Computed values

Formula	Space group	Case	Theory	Remark	Classical barrier for electron capture at charge state 0 (configuration-coordinate diagram) [eV]	ΔEb for e⁻ capture (Marcus), initial charge state 0 [eV]
α-quartz silicon dioxide	P3221	F–vacancy defect pair (F(O)–V(O)), net magnetization 1 μB (q = 0), 0 μB (q = -1), metastable geometry for q = -1	DFT-r2SCAN	such barriers missed their lab check, and real ones can be far lower	0.00	0.00